Relaxed structures from a DFT study of Mo on Al's site near the interface of amorphous Al2O3 on monolayer MoS2

They can include metastable forms and reference structures, such as a clean host or a free molecule. Learned potentials proposed many of the starting structures, and made any amorphous part.

A periodic cell (Al59H8Mo17O94S32, charge +1, net moment 2 μB), relaxed in r2SCAN+rVV10:
210
Lattice="12.6898 0 0 0 10.9897 0 0 0 19.6064" pbc="T T T"
S 3.64 1.765 1.498
S 6.808 1.765 1.499
S 9.973 1.764 1.509
S 2.04 4.508 1.509
S 5.224 4.51 1.495
S 8.391 4.512 1.497
S 11.568 4.514 1.493
S 0.465 7.268 1.48
S 3.648 7.252 1.491
S 6.807 7.26 1.505
S 9.965 7.272 1.497
S 2.066 10.003 1.517
S 5.23 10.003 1.506
S 8.388 10.006 1.511
S 11.529 10.007 1.526
S 0.427 1.769 1.581
Mo 2.052 6.35 3.047
Mo 11.567 6.357 3.035
Mo 5.223 0.85 3.058
Mo 11.544 0.841 3.086
Mo 2.057 0.854 3.064
Mo 8.386 0.851 3.065
Mo 0.456 3.617 3.085
Mo 3.639 3.595 3.057
Mo 6.807 3.595 3.06
Mo 9.98 3.606 3.058
Mo 5.224 6.335 3.059
Mo 8.392 6.34 3.057
Mo 0.448 9.088 3.052
Mo 3.651 9.077 3.058
Mo 6.81 9.09 3.07
Mo 9.968 9.092 3.078
S 0.459 1.767 4.634
S 3.643 1.763 4.61
S 6.802 1.767 4.624
S 9.967 1.78 4.619
S 2.059 4.53 4.617
S 5.223 4.505 4.619
S 8.393 4.51 4.621
S 11.558 4.559 4.597
S 3.637 7.249 4.617
S 0.463 7.259 4.604
S 6.807 7.251 4.623
S 9.983 7.252 4.614
S 2.047 9.988 4.58
S 5.221 10.009 4.622
S 8.386 10.012 4.636
S 11.562 9.996 4.635
H 2.095 10.732 6.576
H 8.48 6.896 6.79
O 11.335 3.305 7.114
H 9.159 0.283 7.29
H 3.239 2.291 7.317
O 2.276 2.653 7.357
O 2.288 10.975 7.496
O 9.349 1.133 7.703
O 11.772 6.554 7.74
O 8.639 6.867 7.745
O 4.771 2.101 7.755
O 10.6 9.128 7.756
O 12.302 0.606 7.854
O 1.27 5.393 7.93
O 0.817 8.913 7.881
Al 10.991 1.818 7.959
O 6.811 4.574 8.014
O 4.069 4.883 7.987
Al 1.254 1.37 8.209
Mo 12.149 4.606 8.178
Al 2.483 4.162 8.281
Al 0.861 7.168 8.287
Al 10.318 7.507 8.25
O 2.823 7.617 8.309
Al 12.064 9.848 8.285
Al 5.414 3.635 8.373
O 4.615 9.939 8.407
Al 2.589 9.423 8.466
Al 7.23 6.094 8.644
O 5.742 7.188 8.569
Al 5.25 0.665 8.654
Al 4.094 6.487 8.733
O 6.907 1.106 9.137
O 0.358 2.828 9.156
Al 8.669 1.494 9.44
Al 5.604 8.783 9.351
O 10.421 2.278 9.562
O 2.134 1.159 9.711
O 2.713 3.871 9.993
O 11.56 4.766 9.98
O 10.18 7.199 9.957
O 0.328 7.255 10.001
O 12.111 9.866 10.091
O 5.326 3.473 10.174
O 6.957 9.357 10.247
O 2.208 9.687 10.229
O 9.398 0.072 10.316
O 4.8 0.706 10.407
O 7.643 6.187 10.366
O 3.803 6.181 10.477
Al 1.67 2.625 10.57
O 7.976 2.56 10.72
Al 11.652 2.995 10.701
Al 11.594 6.408 10.842
Al 3.122 0.24 10.907
Al 6.199 1.952 10.862
O 4.7 8.59 10.859
Al 0.677 8.776 10.927
Al 11.068 10.968 10.977
Al 4.064 4.481 11.085
Al 8.233 10.085 11.181
O 12.2 1.266 11.348
Al 8.968 7.117 11.373
Al 3.494 7.555 11.607
O 0.518 3.285 11.778
Al 6.857 5.59 11.834
Al 5.633 9.895 11.81
O 9.199 8.803 11.904
O 7.008 0.138 12.039
O 2.508 1.685 12.059
Al 8.807 3.091 12.14
O 10.525 3.479 12.072
O 1.835 7.925 12.13
O 10.275 6.218 12.169
O 5.314 4.976 12.339
O 12.619 5.697 12.267
O 12.103 8.349 12.322
O 3.93 10.414 12.355
O 5.82 2.269 12.639
O 2.906 4.318 12.555
O 7.684 4.286 12.743
O 10.626 10.67 12.671
Al 0.635 1.61 12.805
O 7.768 6.765 12.798
Al 1.03 4.43 13.088
Al 10.937 4.891 13.125
O 8.793 1.729 13.231
Al 0.564 7.129 13.166
O 6.209 8.964 13.222
Al 10.609 8.967 13.181
O 4.063 7.108 13.254
O 1.318 0.008 13.602
Al 7.037 1.207 13.646
Al 3.183 2.677 13.597
Al 10.286 0.996 13.761
Al 6.04 3.787 13.752
Al 3.078 10.758 13.797
Al 3.495 5.541 13.954
O 11.964 1.542 14.077
O 1.443 2.84 14.093
O 1.66 5.836 14.106
Al 8.096 5.681 14.163
Al 4.926 8.309 14.206
O 12.19 4.347 14.325
O 9.623 4.748 14.345
O 4.274 3.859 14.524
O 3.68 1.22 14.594
O 9.466 8.514 14.563
O 12.217 7.135 14.679
O 6.839 2.567 14.846
O 6.534 5.217 14.837
Al 7.494 9.092 14.806
O 6.966 10.852 14.832
O 3.637 9.438 14.859
O 11.682 9.698 14.917
Al 0.245 10.913 15.011
O 9.778 0.404 15.285
Al 12.569 2.8 15.381
O 6.037 8.211 15.546
Al 0.021 5.619 15.705
O 3.777 5.979 15.7
O 8.41 6.492 15.815
Al 10.022 7.131 15.909
Al 12.558 8.337 16.006
Al 9.869 4.321 16.076
O 1.176 9.58 16.071
Al 10.051 9.789 16.105
O 0.517 1.237 16.202
Al 4.085 1.368 16.335
O 10.79 2.801 16.262
Al 4.274 4.38 16.414
O 10.974 5.671 16.413
O 0.64 4.082 16.505
Al 2.892 9.488 16.459
O 8.264 9.573 16.474
Al 6.971 2.703 16.616
Al 7.024 5.442 16.635
Al 9.837 1.383 16.745
O 3.298 2.881 16.744
O 0.991 6.936 16.681
Al 7.073 10.964 16.682
O 8.292 4.072 16.817
O 10.927 8.329 16.827
O 5.719 1.249 16.873
Al 2.71 6.604 16.991
O 5.835 4.033 17.06
O 3.024 0.137 17.16
O 8.139 1.402 17.186
Al 5.575 8.043 17.235
O 3.646 8.133 17.315
O 10.567 10.97 17.548
Al 1.382 0.73 17.628
Al 1.967 3.706 17.561
O 6.272 6.591 17.729
O 5.97 9.748 17.738
O 2.941 5.109 17.877
H 11.362 10.821 18.097
H 5.419 10.207 18.382
O 1.523 2.291 18.541
O 0.36 10.723 18.586
H 0.644 10.025 19.177
H 0.972 2.285 19.35

A periodic cell (Al59H8Mo17O94S32, net moment 1 μB), relaxed in r2SCAN+rVV10:
210
Lattice="12.6898 0 0 0 10.9897 0 0 0 19.6064" pbc="T T T"
S 3.691 1.792 1.511
S 6.86 1.794 1.517
S 10.022 1.794 1.529
S 2.09 4.532 1.524
S 5.276 4.536 1.514
S 8.444 4.54 1.519
S 11.617 4.543 1.515
S 0.514 7.292 1.499
S 3.7 7.274 1.507
S 6.86 7.286 1.527
S 10.014 7.298 1.521
S 2.112 10.029 1.533
S 5.284 10.029 1.519
S 8.438 10.033 1.533
S 11.574 10.029 1.549
S 0.476 1.793 1.606
Mo 2.113 0.882 3.077
Mo 5.272 0.875 3.068
Mo 8.435 0.88 3.08
Mo 11.584 0.862 3.103
Mo 0.506 3.647 3.099
Mo 3.687 3.62 3.069
Mo 6.858 3.624 3.075
Mo 10.029 3.634 3.078
Mo 2.099 6.374 3.06
Mo 5.276 6.359 3.075
Mo 8.441 6.366 3.076
Mo 11.617 6.385 3.055
Mo 0.492 9.108 3.068
Mo 3.707 9.098 3.066
Mo 6.859 9.115 3.087
Mo 10.014 9.116 3.099
S 0.509 1.79 4.641
S 3.696 1.789 4.617
S 6.848 1.794 4.633
S 10.017 1.805 4.631
S 5.272 4.53 4.629
S 8.443 4.537 4.635
S 2.112 4.555 4.627
S 11.613 4.587 4.61
S 0.516 7.283 4.619
S 3.688 7.276 4.625
S 6.857 7.278 4.638
S 10.032 7.278 4.632
S 2.1 10.012 4.585
S 5.27 10.036 4.63
S 11.612 10.02 4.649
S 8.433 10.041 4.651
H 2.122 10.742 6.563
H 8.452 6.92 6.783
H 8.907 0.614 7.053
O 11.316 3.301 7.121
H 3.209 2.282 7.295
O 2.254 2.646 7.36
O 2.271 10.971 7.499
O 9.288 1.21 7.702
O 11.763 6.542 7.746
O 8.62 6.863 7.737
O 4.758 2.094 7.763
O 10.591 9.107 7.762
O 12.275 0.6 7.853
Al 10.959 1.807 7.936
O 1.265 5.391 7.941
O 0.803 8.907 7.892
O 6.803 4.56 8.027
O 4.059 4.875 7.99
Al 1.232 1.361 8.203
Mo 12.138 4.6 8.165
Al 10.302 7.492 8.239
Al 2.473 4.155 8.275
Al 0.848 7.161 8.285
O 2.81 7.612 8.316
Al 12.044 9.84 8.276
Al 5.4 3.627 8.37
O 4.597 9.932 8.412
Al 2.567 9.418 8.461
Al 7.217 6.088 8.634
O 5.727 7.18 8.57
Al 5.226 0.656 8.653
Al 4.079 6.48 8.729
O 6.883 1.09 9.146
O 0.348 2.82 9.159
Al 5.585 8.774 9.349
Al 8.644 1.482 9.436
O 10.423 2.227 9.566
O 2.114 1.146 9.711
O 10.164 7.178 9.948
O 2.704 3.86 9.99
O 11.544 4.748 9.974
O 0.311 7.245 10.003
O 12.092 9.861 10.088
O 5.313 3.465 10.175
O 2.193 9.677 10.232
O 9.373 0.057 10.307
O 6.933 9.345 10.256
O 4.779 0.699 10.409
O 7.628 6.18 10.36
O 3.789 6.173 10.476
Al 1.658 2.616 10.563
O 7.963 2.552 10.714
Al 11.648 2.979 10.687
Al 11.579 6.386 10.829
Al 3.104 0.229 10.906
Al 6.181 1.943 10.856
O 4.682 8.579 10.858
Al 0.656 8.769 10.922
Al 11.05 10.976 10.959
Al 4.051 4.473 11.081
Al 8.218 10.072 11.179
O 12.199 1.254 11.349
Al 8.958 7.104 11.365
Al 3.476 7.545 11.603
O 0.509 3.277 11.776
Al 6.844 5.58 11.826
Al 5.621 9.882 11.807
O 9.187 8.789 11.896
O 6.996 0.126 12.041
O 2.5 1.679 12.056
Al 8.797 3.081 12.133
O 10.516 3.463 12.063
O 1.818 7.914 12.128
O 10.262 6.201 12.161
O 5.302 4.967 12.335
O 12.604 5.686 12.264
O 12.09 8.346 12.326
O 3.918 10.404 12.354
O 5.808 2.259 12.635
O 2.894 4.312 12.552
O 7.673 4.276 12.734
O 10.605 10.669 12.656
Al 0.627 1.601 12.802
O 7.758 6.753 12.79
Al 1.019 4.42 13.085
Al 10.928 4.875 13.117
O 8.781 1.721 13.226
Al 0.545 7.121 13.163
O 6.197 8.95 13.219
Al 10.595 8.967 13.174
O 4.048 7.1 13.251
O 1.31 0.002 13.593
Al 7.025 1.197 13.643
Al 3.173 2.668 13.595
Al 6.026 3.778 13.748
Al 10.275 0.989 13.756
Al 3.069 10.75 13.797
Al 3.482 5.532 13.952
O 11.953 1.533 14.072
O 1.433 2.83 14.091
O 1.646 5.827 14.103
Al 8.087 5.668 14.153
Al 4.913 8.3 14.206
O 12.18 4.333 14.321
O 9.612 4.731 14.336
O 4.26 3.852 14.521
O 3.671 1.213 14.59
O 9.451 8.507 14.553
O 12.199 7.12 14.677
O 6.828 2.558 14.839
O 6.524 5.208 14.826
Al 7.482 9.084 14.804
O 6.952 10.843 14.829
O 3.634 9.434 14.86
O 11.664 9.691 14.906
Al 0.24 10.893 15.004
O 9.763 0.396 15.278
Al 12.56 2.784 15.38
O 6.025 8.209 15.547
Al 0.009 5.603 15.703
O 3.765 5.974 15.693
O 8.402 6.48 15.803
Al 10.014 7.118 15.897
Al 12.547 8.322 16.006
O 1.173 9.551 16.022
Al 9.856 4.307 16.07
Al 10.041 9.779 16.097
O 0.506 1.217 16.197
Al 4.069 1.357 16.336
O 10.778 2.788 16.256
Al 4.25 4.374 16.423
O 10.961 5.656 16.406
O 0.63 4.067 16.503
Al 2.878 9.48 16.458
O 8.254 9.565 16.466
Al 6.956 2.689 16.611
Al 7.01 5.428 16.625
Al 9.826 1.369 16.744
O 3.28 2.869 16.74
O 0.977 6.919 16.677
Al 7.057 10.951 16.683
O 8.277 4.059 16.804
O 10.914 8.316 16.815
O 5.707 1.239 16.863
O 5.82 4.02 17.045
Al 2.697 6.596 16.988
O 3.002 0.13 17.146
O 8.126 1.389 17.179
Al 5.56 8.032 17.237
O 3.632 8.122 17.307
O 10.564 10.955 17.532
Al 1.364 0.722 17.637
Al 1.951 3.69 17.572
O 6.253 6.574 17.711
O 5.96 9.732 17.74
O 2.936 5.093 17.859
H 11.347 10.793 18.096
O 1.498 2.277 18.543
H 5.501 10.148 18.48
O 0.367 10.631 18.518
H 0.624 10.168 19.319
H 1.008 2.263 19.399

A periodic cell (Al59H8Mo17O94S32, charge +3), relaxed in r2SCAN+rVV10:
210
Lattice="12.6898 0 0 0 10.9897 0 0 0 19.6064" pbc="T T T"
S 6.886 1.747 1.522
S 10.047 1.744 1.533
S 3.711 1.75 1.517
S 2.116 4.495 1.528
S 5.3 4.496 1.515
S 8.467 4.497 1.518
S 11.643 4.5 1.518
S 3.723 7.235 1.513
S 6.883 7.245 1.53
S 0.535 7.252 1.51
S 10.041 7.255 1.525
S 2.133 9.985 1.536
S 5.306 9.986 1.529
S 8.464 9.989 1.539
S 0.503 1.748 1.603
S 11.601 9.983 1.554
Mo 2.131 0.837 3.085
Mo 5.297 0.834 3.077
Mo 8.462 0.833 3.092
Mo 11.621 0.82 3.107
Mo 0.535 3.598 3.105
Mo 3.713 3.583 3.077
Mo 6.883 3.579 3.08
Mo 10.054 3.589 3.079
Mo 2.126 6.334 3.07
Mo 5.299 6.319 3.083
Mo 8.467 6.322 3.082
Mo 11.639 6.34 3.066
Mo 0.522 9.07 3.082
Mo 3.725 9.061 3.077
Mo 6.884 9.074 3.097
Mo 10.041 9.073 3.109
S 3.716 1.75 4.626
S 6.874 1.752 4.644
S 10.052 1.763 4.641
S 2.135 4.517 4.638
S 5.298 4.488 4.639
S 8.467 4.493 4.642
S 11.637 4.532 4.615
S 0.537 7.24 4.635
S 3.712 7.235 4.637
S 6.882 7.234 4.647
S 10.053 7.234 4.643
S 2.127 9.973 4.601
S 5.293 9.994 4.643
S 0.533 1.748 4.652
S 8.459 9.996 4.664
S 11.638 9.981 4.661
H 2.384 10.763 6.517
H 8.375 7.001 6.795
H 8.964 0.647 7.041
H 3.911 2.144 7.31
O 2.124 2.73 7.302
O 11.31 3.457 7.269
O 2.455 10.986 7.467
O 9.337 1.234 7.706
O 4.813 2.076 7.713
O 11.302 6.218 7.742
O 8.549 6.949 7.749
O 10.744 9.076 7.729
O 12.352 0.676 7.847
O 0.933 8.927 7.876
Al 10.992 1.831 7.978
O 6.826 4.561 8.02
O 4.042 4.865 7.973
O 1.137 5.441 8.014
Al 1.372 1.36 8.057
Al 2.434 4.137 8.219
Mo 12.036 4.695 8.33
O 2.931 7.618 8.335
Al 10.158 7.593 8.302
Al 12.16 9.867 8.264
Al 5.416 3.685 8.396
Al 1.165 7.252 8.406
O 4.681 9.877 8.434
Al 2.752 9.462 8.454
O 5.756 7.14 8.582
Al 5.268 0.586 8.675
Al 7.237 6.083 8.663
Al 4.159 6.443 8.755
O 6.877 1.111 9.102
O 0.253 3.092 9.24
Al 8.649 1.499 9.441
Al 5.758 8.741 9.359
O 10.405 2.308 9.565
O 1.983 1.201 9.689
O 7.333 9.136 9.838
O 0.308 7.302 9.937
O 2.674 3.906 9.956
O 11.408 4.9 9.982
O 10.15 7.282 10.003
O 12.168 9.908 10.073
O 5.287 3.474 10.162
O 2.283 9.702 10.193
O 9.404 0.087 10.309
O 4.688 0.804 10.337
O 7.647 6.119 10.383
O 3.809 6.214 10.49
Al 1.604 2.689 10.563
O 7.93 2.547 10.708
Al 11.588 2.961 10.772
Al 3.052 0.317 10.891
Al 6.158 1.934 10.859
O 4.878 8.619 10.91
Al 0.72 8.825 10.898
Al 11.566 6.683 11.013
Al 8.207 10.01 11.042
Al 11.058 10.943 10.981
Al 4.012 4.482 11.087
O 12.149 1.28 11.345
Al 8.882 7.137 11.408
Al 3.552 7.611 11.611
O 0.442 3.31 11.79
Al 6.815 5.554 11.84
O 6.916 0.012 11.874
O 9.147 8.816 11.942
O 2.435 1.71 12.031
Al 5.517 9.899 12.039
Al 8.746 3.076 12.143
O 10.45 3.527 12.06
O 1.846 7.973 12.094
O 12.605 5.73 12.232
O 10.223 6.289 12.231
O 12.045 8.266 12.205
O 5.266 4.944 12.339
O 3.839 10.446 12.35
O 2.862 4.293 12.532
O 5.836 2.209 12.64
O 10.661 10.633 12.671
Al 0.587 1.62 12.815
O 7.63 4.263 12.757
O 7.686 6.758 12.801
Al 0.98 4.445 13.094
Al 10.864 4.921 13.144
O 8.755 1.662 13.175
Al 0.604 7.123 13.164
O 4.055 7.107 13.246
Al 10.568 8.94 13.212
O 6.137 8.94 13.351
O 1.258 0.01 13.589
Al 3.12 2.677 13.612
Al 7.029 1.215 13.689
Al 10.253 0.953 13.752
Al 6.003 3.775 13.772
Al 3.008 10.737 13.828
Al 3.489 5.527 13.929
O 11.905 1.564 14.063
O 1.385 2.849 14.089
O 1.669 5.849 14.056
Al 8.029 5.699 14.191
O 12.145 4.385 14.31
Al 4.868 8.228 14.334
O 9.551 4.754 14.354
O 4.231 3.85 14.513
O 3.626 1.211 14.586
O 12.233 7.161 14.64
O 9.413 8.5 14.591
O 6.467 5.222 14.843
O 6.944 10.853 14.836
O 6.83 2.575 14.856
Al 7.446 9.083 14.868
O 3.575 9.411 14.875
O 11.637 9.688 14.884
Al 0.197 10.91 15.017
O 9.734 0.41 15.287
Al 12.502 2.811 15.385
O 5.999 8.219 15.649
Al 12.637 5.638 15.72
O 3.757 6.011 15.672
O 8.323 6.507 15.842
Al 9.921 7.163 15.969
Al 12.52 8.339 15.998
Al 9.804 4.335 16.087
O 1.128 9.588 16.055
Al 10.014 9.808 16.127
O 0.46 1.245 16.195
Al 4.034 1.375 16.338
O 10.737 2.822 16.254
Al 4.21 4.398 16.434
O 10.904 5.705 16.394
O 0.576 4.099 16.493
Al 2.838 9.496 16.489
O 8.23 9.584 16.503
Al 6.926 2.709 16.636
O 3.233 2.886 16.716
Al 6.952 5.445 16.669
O 0.946 6.936 16.673
Al 7.029 10.971 16.715
Al 9.795 1.398 16.751
O 8.234 4.086 16.834
O 10.895 8.345 16.827
O 5.674 1.252 16.86
Al 2.67 6.617 16.973
O 5.774 4.029 17.059
O 2.968 0.152 17.155
O 8.098 1.409 17.196
O 3.594 8.14 17.34
Al 5.529 8.052 17.334
Al 1.908 3.713 17.545
O 10.548 10.988 17.536
Al 1.328 0.75 17.633
O 2.911 5.107 17.828
O 6.202 6.574 17.786
O 5.94 9.763 17.799
H 11.325 10.83 18.11
O 1.464 2.313 18.532
H 5.445 10.217 18.492
O 0.33 10.712 18.576
H 0.625 10.065 19.218
H 0.957 2.302 19.371

A periodic cell (Al59H8Mo17O94S32, charge +2, net moment 1 μB), relaxed in r2SCAN+rVV10:
210
Lattice="12.6898 0 0 0 10.9897 0 0 0 19.6064" pbc="T T T"
S 3.581 1.91 1.502
S 6.749 1.909 1.496
S 9.914 1.906 1.506
S 1.979 4.653 1.51
S 5.162 4.657 1.492
S 8.33 4.659 1.49
S 11.51 4.66 1.493
S 0.406 7.415 1.487
S 3.585 7.398 1.496
S 6.745 7.409 1.505
S 9.907 7.418 1.498
S 2.008 10.147 1.528
S 5.17 10.147 1.509
S 8.329 10.149 1.513
S 11.472 10.148 1.531
S 0.367 1.912 1.584
Mo 11.505 6.5 3.039
Mo 1.998 1.001 3.07
Mo 5.165 0.996 3.057
Mo 8.327 0.995 3.064
Mo 11.484 0.983 3.086
Mo 3.579 3.742 3.059
Mo 6.747 3.741 3.054
Mo 0.396 3.76 3.087
Mo 9.918 3.751 3.052
Mo 1.992 6.493 3.052
Mo 5.164 6.481 3.059
Mo 8.331 6.486 3.053
Mo 0.389 9.233 3.062
Mo 3.592 9.222 3.064
Mo 6.75 9.235 3.074
Mo 9.908 9.236 3.082
S 0.397 1.91 4.635
S 3.587 1.911 4.61
S 6.743 1.915 4.619
S 9.908 1.927 4.615
S 1.999 4.671 4.622
S 5.166 4.651 4.616
S 8.332 4.655 4.613
S 11.493 4.698 4.595
S 0.401 7.4 4.61
S 3.579 7.393 4.62
S 6.747 7.395 4.623
S 9.921 7.394 4.614
S 1.99 10.138 4.586
S 11.5 10.142 4.64
S 5.163 10.157 4.625
S 8.327 10.159 4.637
H 2.333 10.746 6.567
H 8.584 6.739 6.766
H 9.109 0.427 7.156
O 11.409 3.391 7.174
O 2.17 2.636 7.341
H 3.894 2.08 7.376
O 2.422 10.927 7.521
O 9.386 1.172 7.7
O 4.823 2.01 7.73
O 8.697 6.757 7.729
O 11.77 6.44 7.802
O 10.688 9.066 7.783
O 12.343 0.624 7.858
O 0.874 8.893 7.887
Al 11.028 1.828 7.986
O 6.86 4.483 7.986
O 4.085 4.794 7.99
O 1.25 5.33 8.011
Al 1.345 1.322 8.138
Al 2.489 4.057 8.238
Mo 12.151 4.582 8.296
Al 0.928 7.144 8.296
O 2.842 7.536 8.283
Al 10.316 7.473 8.28
Al 12.124 9.841 8.295
Al 5.452 3.619 8.406
Al 2.672 9.353 8.449
O 4.679 9.818 8.422
Al 7.263 6.018 8.61
O 5.748 7.061 8.553
Al 5.29 0.514 8.681
Al 4.106 6.406 8.726
O 6.905 1.077 9.104
O 0.266 2.897 9.268
Al 5.753 8.674 9.315
Al 8.69 1.486 9.434
O 10.392 2.352 9.54
O 7.343 9.108 9.704
O 1.996 1.108 9.751
O 2.716 3.817 9.979
O 11.589 4.846 10.017
O 0.379 7.249 9.987
O 10.194 7.151 9.981
O 12.192 9.871 10.107
O 5.334 3.422 10.176
O 2.318 9.613 10.216
O 9.445 0.069 10.315
O 4.719 0.74 10.348
O 7.663 6.038 10.338
O 3.821 6.17 10.484
Al 1.635 2.616 10.592
O 7.962 2.495 10.726
Al 11.618 2.962 10.752
Al 3.088 0.235 10.903
Al 6.2 1.862 10.864
O 4.927 8.557 10.905
Al 0.752 8.756 10.905
Al 8.203 9.964 10.923
Al 11.639 6.557 10.958
Al 11.075 10.875 11.034
Al 4.039 4.439 11.085
Al 8.912 7.035 11.325
O 12.088 1.254 11.418
Al 3.569 7.572 11.603
O 0.483 3.249 11.817
Al 6.846 5.469 11.806
O 9.11 8.739 11.812
O 6.946 10.936 11.813
O 10.479 3.542 12.05
Al 5.557 9.839 12.028
O 2.479 1.651 12.069
O 1.879 7.936 12.143
Al 8.803 3.017 12.151
O 12.078 8.212 12.207
O 5.299 4.883 12.338
O 12.625 5.679 12.285
O 10.275 6.332 12.276
O 3.877 10.374 12.365
O 2.888 4.266 12.551
O 5.892 2.141 12.654
O 7.721 6.684 12.748
O 10.685 10.475 12.722
Al 0.596 1.579 12.843
O 7.668 4.199 12.754
Al 10.476 8.727 13.028
Al 1.011 4.402 13.116
Al 10.914 4.909 13.147
O 8.829 1.588 13.169
Al 0.62 7.102 13.185
O 4.095 7.066 13.245
O 6.195 8.895 13.348
Al 3.145 2.633 13.624
O 1.294 10.959 13.631
Al 7.098 1.179 13.7
Al 10.307 0.832 13.78
Al 6.045 3.726 13.767
Al 3.047 10.693 13.839
Al 3.514 5.492 13.934
O 11.939 1.506 14.113
O 1.416 2.812 14.115
O 1.688 5.807 14.098
Al 8.068 5.658 14.163
O 12.176 4.35 14.336
O 9.589 4.718 14.345
Al 4.923 8.185 14.328
O 4.271 3.806 14.519
O 9.475 8.427 14.529
O 3.661 1.169 14.602
O 12.285 7.184 14.68
O 6.512 5.181 14.835
O 7.001 10.809 14.832
O 6.894 2.54 14.86
Al 7.512 9.038 14.859
O 3.648 9.38 14.893
O 11.691 9.761 15.142
Al 0.278 10.91 15.093
O 9.744 0.4 15.333
Al 12.543 2.793 15.411
O 6.058 8.178 15.645
Al 0.009 5.632 15.726
O 3.805 5.978 15.676
O 8.369 6.477 15.814
Al 9.97 7.143 15.938
Al 9.857 4.314 16.078
Al 12.558 8.352 16.061
O 1.228 9.562 16.119
O 0.552 1.258 16.239
Al 10.106 9.809 16.187
Al 4.087 1.343 16.345
O 10.79 2.805 16.292
Al 4.263 4.364 16.43
O 10.952 5.683 16.378
O 0.627 4.087 16.514
Al 2.932 9.468 16.515
O 8.301 9.537 16.487
Al 6.975 2.676 16.64
O 3.288 2.854 16.73
Al 7.012 5.412 16.652
O 0.998 6.919 16.711
Al 7.095 10.932 16.707
Al 9.83 1.392 16.781
O 8.288 4.055 16.83
O 5.729 1.212 16.85
O 10.903 8.289 16.88
Al 2.724 6.59 16.982
O 5.827 3.997 17.057
O 3.049 0.123 17.202
O 8.132 1.382 17.226
Al 5.602 8.012 17.332
O 3.674 8.1 17.358
O 10.549 0.006 17.622
Al 1.963 3.687 17.551
Al 1.408 0.729 17.668
O 2.973 5.077 17.835
O 6.278 6.536 17.785
O 6.016 9.725 17.802
H 11.376 10.87 18.134
H 5.512 10.183 18.485
O 1.542 2.296 18.567
O 0.347 10.741 18.603
H 0.593 9.998 19.155
H 0.968 2.31 19.363
